First-principles data

formula & system & functional & remark & lowest-formation-energy charge state across the whole amorphous In$_3$GaZn$_2$O$_8$ band gap [e] \\
\hline
Al_In near the a-Al$_2$O$_3$/a-In$_3$GaZn$_2$O$_8$ interface & 6.6 Å into the amorphous In3GaZn2O8 from interface 1 & HSE06 & one site in one model; shallow levels aren't counted & 0.00 \\